compound, case, theory, remark, base-10 logarithm of the forward reaction rate constant in s⁻¹ at 200 °C, base-10 logarithm of the forward reaction rate constant in s⁻¹ at 300 °C, base-10 logarithm of the forward reaction rate constant in s⁻¹ at 400 °C, "log10 of the site-normalized backward rate constant in s⁻¹ at unit coverages, 300 °C", log10 of the fraction of gas-phase collisions with the surface that lead to reaction at 300 °C
Al(N(CH3)2)2(acac)* → Al(N(CH3)2)2* + acac* on the Al/Ir-terminated IrAl(110) surface, acac: acetylacetonate, harmonic transition-state theory on rev-vdW-DF2, "this method missed its lab check on barriers; the saddle has no imaginary mode on a rigid slab; the barrier may be too low, as DFT didn't follow the whole path", 5.5, 7.2, 8.5, 7.8, 0.0